Calculated properties

- C-type yttrium(III) oxide, Sn incorporated on the Y sublattice (Sn_Y), charge -1, on the Y site with 6 O at 2.28 Å, atom: Y with 6 O at 2.17 to 2.39 Å, 3.6 Å from the defect: PBEsol ΔSCF on r²SCAN geometries (remark: such values missed their lab check, which had only other elements) Y 3d binding energy shift with respect to the corresponding site in the pristine bulk -0.46 eV, Y 3d BE shift referenced to the mean over Y sites in the pristine host -0.48 eV
- diamond-cubic germanium, substitutional Y (Y_Ge), at the measured lattice, charge +1, atom: Y with 10 Ge at 2.69 to 3.65 Å, part of the defect: r²SCAN ΔSCF (remark: such values missed their lab check, which had only other elements; one k-point can split like atoms by about 0.3 eV) ΔE_B(Y 3d) relative to Y_Ge (q = -1) -0.49 eV, Y 3d BE shift due to initial-state effects, relative to the Y-on-Ge defect at q = -1 -0.47 eV, final-state contribution to the Y 3d core-level shift relative to Y on the Ge site in charge state -1 -0.02 eV